Calculations on bulk GaP (F-43m) in which 3.12% of the phosphorus sites are occupied by selenium (impurity density 7.7×10²⁰ cm⁻³) (periodic dopants in charge state q = 0, undoped lattice parameters from r2SCAN, w/o SOC) with LAK on r²SCAN geometries (remark: not checked against measurements) yield a calculated band gap of the pristine host of 2.245 eV.

With HSE06 on r²SCAN+rVV10 geometries, we obtain for hexagonal MoS₂ (2H, P63/mmc) with 12.5% Ti occupancy of the Mo site (2.3×10²¹ Ti atoms/cm³) (bulk layered structure, periodically repeated neutral impurities, r2SCAN+rVV10 lattice of the pure host, spin-orbit coupling not included) (remark: not checked against measurements) a calculated band gap of the pristine host of 1.489 eV.